Simulation summary

Crystal	Space group	Case	Functional	Remark	⁶⁹Ga isotropic hyperfine coupling [MHz]	Axial hyperfine coupling constant b of ⁶⁹Ga (with A∥ = a + 2b) [MHz]
wurtzite gallium nitride	-	Fe_Ga-Li_Ga, charge 0, spin 5/2, about C1 symmetry, nucleus: Ga with 4 N at 1.93 to 1.95 Å, 5.54 Å from the atom with the most spin	r2SCAN on HSE06 geometries	the ground state is unsure; may be spin-contaminated; the isotropic part lacks core polarization; in a test radical the isotropic part was over 25% off the all-electron value	-19.4	0.31
zinc-blende gallium arsenide	F-43m	Ga_As-V_As, charge +2, spin 1/2, about Cs symmetry, nucleus: Ga with 4 Ga at 2.35 to 2.46 Å, part of the defect and with the most spin	DD-PBE0 on HSE06 geometries	probably depends on the cell's size; the isotropic part lacks core polarization	-64.1	68.0
cubic gallium phosphide	-	O_P-Si_Ga, charge -1, spin 1/2, about C1 symmetry, nucleus: Ga with 3 P at 2.42 to 2.57 Å and 1 Ga at 2.81 Å, with the most spin	DD-PBE0 on HSE06 geometries	this charge is never the stable one; the isotropic part lacks core polarization	2297	13.4
monoclinic gallium(III) oxide	-	F_O-Ti_Ga, charge +1, spin 1/2, on the O site with 3 Ga at a mean 1.91 Å and the Ga site with 6 O at a mean 2.00 Å, about C1 symmetry, nucleus: Ga with 5 O at 1.91 to 2.00 Å, 3.25 Å from the atom with the most spin	DFT-HSE06	the isotropic part lacks core polarization	38.3	0.91